With hybrid DFT (HSE06), we obtain for Ca2TaZrO6 (R3) (remark: doubtful: it includes the strain energy of another functional's geometry) a ΔEf of -3.11 eV/atom. With PET-OMat-S (machine-learned potential), we obtain for Cd2Mg5S4Se3 (R3m) an elastic modulus C44 of 15.42 GPa, a Poisson's ratio νH in the Hill approximation of 0.341, a polycrystalline P-wave velocity of 4.704 km/s, a shear sound speed (polycrystalline) of 2.309 km/s and a Debye temperature from elastic constants of 262.1 K. Calculations on KZnAs (P63/mmc) (with the lattice vectors of RbZnAs) with hybrid DFT (HSE06) yield a theoretical band-gap energy of 0.80 eV. Calculations on TaMoW2Co8 (P3m1) with LAK yield a theoretical band-gap energy of 0.00 eV. With rSCAN, we obtain for KrF3 (P21/c) (remark: doubtful) a me* of 3.17 m₀. With r²SCAN+SOC, we obtain for RePd5 (Cmmm) (biaxial ε∥ = -2.4%, (001) plane) a N(E) within ~0.2 eV of EF of 0.903 states/eV per atom, a strain energy per atom of 16.48 meV atom⁻¹ and a ⟨σ∥⟩ (tension positive) of -7.619 GPa. With B3LYP, we obtain for Ga4SbAs3 (Cm) a theoretical band-gap energy of 0.76 eV. Experiment gives GaAs0.75Sb0.25 (alloy, F-43m) a band gap of 1.08 eV (film, 300 K, photoemission). With DFT-PBEsol, we obtain for BaMg2LaFe (P4/mmm) (biaxial ε∥ = +1%, (001) plane) a N(E) within ~0.2 eV of EF of 0.933 states/eV per atom, a strain energy per atom of 1.174 meV atom⁻¹ and a ⟨σ∥⟩ (tension positive) of 0.667 GPa.